Computed values

CaCr2O6 (C2/m) by LAK (remark: doubtful: it includes the strain energy of another functional's geometry) → ΔHf -2.3 eV per atom
AlBiSe (P21/m), 2D sheet, layer number N = 1 by optB88-vdW (remark: doubtful: it includes the strain energy of another functional's geometry) → ΔHf -0.4 eV per atom
LaPtSi2 (Cmcm) by PBEsol → ΔHf -1.1 eV per atom
Mg5Hf3 (P4/mmm) by PBEsol → ΔHf 0.0 eV per atom
SrAlSi2 (P-3m1) by r²SCAN → ΔHf -0.4 eV per atom
SrPbScBiO6 (R3) by SevenNet-l3i5+D3(BJ) (machine-learned potential) → ΔHf -2.1 eV per atom
ordered PtSe0.5S1.5 (P-3m1) by rev-vdW-DF2 → ΔHf -0.5 eV per atom
NbTa8 (I4/mmm) by SevenNet-l3i5 (machine-learned potential) → ΔHf 0.0 eV per atom
ordered Ga2S1.5Te1.5 (Cm), 2D sheet, layer number N = 1 by HSE06+D3(BJ) (remark: doubtful: it includes the strain energy of another functional's geometry) → ΔHf -0.4 eV per atom
Y2LuAu5 (Amm2) by OFR2 → ΔHf -0.8 eV per atom
VSn2 (I4/mcm) by BEEF-vdW (remark: doubtful: it includes the strain energy of another functional's geometry) → ΔHf 0.0 eV per atom
TaTi2O6 (P42/mnm) by PBEsol → ΔHf -3.0 eV per atom
ordered Sr3Al0.5Ga0.5O (Fm-3m) by OFR2 → ΔHf -1.2 eV per atom
TiMoReS6 (Cm), sheet, 1 layer by rVV10 → ΔHf -0.9 eV per atom
K4InBr2Cl3 (C2/m) by LDA (remark: doubtful: it includes the strain energy of another functional's geometry) → ΔHf -1.8 eV per atom
Ca2BiSbO6 (R-3) by MACE-MPA-0+D3(BJ) (machine-learned potential) → ΔHf -2.3 eV per atom